Q: What does PBEsol give for monoclinic V6Ti2C4As3P [Cm]?
A: The energy of mixing from TiV3C2P2 and TiV3C2As2 in the P3m1 structure is 5.607 meV/atom.